Calculated properties

Crystal  Space group  System  Theory  Result
NaYRuH6  F-43m  -  PBEsol  lowest zone-center optical phonon frequency (negative if imaginary) 173.8 cm^-1; average electronic part of the relative permittivity 5.533; n_avg (long-wavelength limit, mean over directions) 2.352; ne − no 0.000
SrAgF4  I4/mcm  -  PET-MAD-S 1.6 (machine-learned potential)  lowest zone-center optical phonon frequency (negative if imaginary) 89.30 cm^-1
B33 NiTi  -  -0.5% (001) biaxial strain  r2SCAN  lowest zone-center optical phonon frequency (negative if imaginary) 156.6 cm^-1
Na2BiInTe4  P2/m  -  MACE-MPA-0 (machine-learned potential)  lowest zone-center optical phonon frequency (negative if imaginary) 29.85 cm^-1
beta1-Ni3Si  -  uniaxial strain ε = +1% along [110]  r2SCAN  lowest zone-center optical phonon frequency (negative if imaginary) 205.9 cm^-1
trigonal InGa5P6  P31m, #157  -  PET-OMAD-S (machine-learned potential)  lowest zone-center optical phonon frequency (negative if imaginary) 67.42 cm^-1; directionally averaged lattice thermal conductivity κL at 300 K 45.91 W/mK; phonon thermal conductivity perpendicular to the c-axis at 300 K 45.68 W/mK; lattice thermal conductivity parallel to c (300 K) 46.37 W/mK; isotopically pure lattice thermal conductivity κ_pure at 300 K, averaged over x, y and z 47.59 W/mK
triclinic C2F6O3  P-1, #2  1.5 GPa  rVV10  lowest zone-center optical phonon frequency (negative if imaginary) 47.33 cm^-1
orthorhombic Cs4Cd2SnSi  Amm2, #38  fixed Cs4Zn2SnSi cell  LC-ωPBE+SOC  lowest zone-center optical phonon frequency (negative if imaginary) 37.27 cm^-1
CuAl  Pm-3m  +0.8% biaxial strain in the (001) plane  PET-OMat-S (machine-learned potential)  lowest zone-center optical phonon frequency (negative if imaginary) 244.8 cm^-1
cubic Mg4P6Sb12S  I-43m, #217  -  r2SCAN  lowest zone-center optical phonon frequency (negative if imaginary) -54.07 cm^-1
monoclinic YAgS2  P2/m, #10  -  r2SCAN  lowest zone-center optical phonon frequency (negative if imaginary) 28.89 cm^-1; average electronic part of the relative permittivity 6.182; n_avg (long-wavelength limit, mean over directions) 2.486
trigonal Pb3FeNb2O9  P-3m1, #164  -  PBEsol  lowest zone-center optical phonon frequency (negative if imaginary) -78.53 cm^-1
orthorhombic SnGeSi2O8  Immm, #71  -  r2SCAN  lowest zone-center optical phonon frequency (negative if imaginary) 142.6 cm^-1
tetragonal SrCd2PtPb  I4mm, #107  fixed SrMg2PtPb cell  r2SCAN  lowest zone-center optical phonon frequency (negative if imaginary) 35.74 cm^-1
tetragonal SrAu2ZnGa  I-4m2, #119  -  PET-OMat-S (machine-learned potential)  lowest zone-center optical phonon frequency (negative if imaginary) 47.33 cm^-1
Cu2AlBSe4  I-4  -  HSE06  lowest zone-center optical phonon frequency (negative if imaginary) 66.33 cm^-1